First-principles data

1. NaGaSi$_{2}$O$_{6}$ (space group Pbca): BEEF-vdW calculated band gap 4.15 eV
2. RbDy$_{2}$CuS$_{4}$ (space group Cmcm): HSE06 (remark: 4f levels left out) calculated band gap 1.90 eV
3. Bi$_{2}$Hf$_{24}$Zr$_{11}$Ge$_{11}$O$_{96}$ (space group P1): r²SCAN calculated band gap 1.62 eV
4. Ca$_{2}$MgIr$_{2}$ (space group P4/mbm): r²SCAN calculated band gap 0.00 eV